| crystal | space group | system | functional | result |
|---|---|---|---|---|
| tetragonal Cu2Pt3Mo | P4/mmm, #123 | - | r²SCAN | ΔEf -0.26 eV per atom |
| orthorhombic TiAgNaRb2Se4 | C222, #21 | 8 GPa | r²SCAN | a-axis length 6.133 Å; b 12.65 Å; c-axis length 5.773 Å; theoretical density 4.935 g/cm3; mean NN distance 2.641 Å; shortest center-to-vertex distance in the Se coordination polyhedron 2.392 Å |
| monoclinic CsI2 | C2/m, #12 | - | G0W0+BSE | Eb^exc of the direct-exciton ground state 1.145 eV |
| Be2SSe | I-42d | - | r²SCAN | frequency of the lowest Γ-point optical mode (negative values denote imaginary frequencies) 166.2 cm⁻¹; average lattice thermal conductivity at room temperature 56.53 W m⁻¹ K⁻¹; phonon thermal conductivity perpendicular to the c-axis at room temperature 54.48 W m⁻¹ K⁻¹; κph ∥ c at room temperature 60.64 W m⁻¹ K⁻¹; directionally averaged lattice thermal conductivity at room temperature without isotope scattering 67.92 W m⁻¹ K⁻¹ |